When the B step (close-packed, with a triangular microfacet) on the (111) surface of Pt (platinum) (space group Fm-3m, No. 225) (vicinal model: unreconstructed (553), single-height steps, terrace width = 10.4 Å) is calculated with GGA-PBEsol (remark: the same calculation in r2SCAN+rVV10 missed its lab check), the step energy per repeat unit along the edge is 328 meV and the E_step per unit length is 118.4 meV/Å.

We ran GGA-PBEsol on the open step along [11-2] on the (111) surface of Ni (nickel) (space group Fm-3m, No. 225) (vicinal model: unreconstructed (132), single-height steps, terrace width = 4.9 Å) (remark: the same calculation in r2SCAN+rVV10 missed its lab check) and found that its step energy per repeat unit along the edge is 875 meV and its E_step per unit length is 206.3 meV/Å.